Simulation summary

formula & symmetry & system & theory & remark & result & observed \\
\hline
rock-salt AlN & - & +1.5% uniaxial strain along [001] & DFT-PBEsol & - & direction-averaged hole mass m$_h$ (harmonic mean) 0.611 m_0; strain energy 2.057 meV/atom; axial stress under uniaxial loading (tensile positive) 5.192 GPa & - \\
NiZrO$_3$ & No. 148 & - & DFT-r2SCAN & doubtful & direction-averaged hole mass m$_h$ (harmonic mean) 3.893 m_0 & - \\
ZrTeSe4 & C2/m & -1.5% biaxial strain in the (100) plane & rev-vdW-DF2 & - & direction-averaged hole mass m$_h$ (harmonic mean) 0.145 m_0; strain energy 4.276 meV/atom; average in-plane stress (tensile positive) -1.720 GPa & - \\
ordered Mg$_{0.5}$Cd$_{0.5}$TlF$_3$ & No. 123 & - & GLLB-SC & - & direction-averaged hole mass m$_h$ (harmonic mean) 2.141 m_0 & - \\
TiSHBr & No. 160 & - & r2SCAN+D3(BJ) & - & direction-averaged hole mass m$_h$ (harmonic mean) 1.383 m_0; median of the optical transition energies 4.234 eV & - \\
ZnTe & - & +1.12% shear strain between [110] and [001] & DFT-r2SCAN & - & direction-averaged hole mass m$_h$ (harmonic mean) 0.226 m_0; strain energy 0.394 meV/atom; σ$_{shear}$ 0.388 GPa & unstrained ZnTe (F-43m): hole mass = 0.68 m_e \\
NaF$_5$ & No. 141 & - & HLE17 & doubtful & direction-averaged hole mass m$_h$ (harmonic mean) 0.635 m_0 & - \\
C$_{19}$H$_{14}$F$_6$N$_2$ & No. 2 & at 0.5 GPa & optB88-vdW & doubtful & direction-averaged hole mass m$_h$ (harmonic mean) 4.860 m_0 & - \\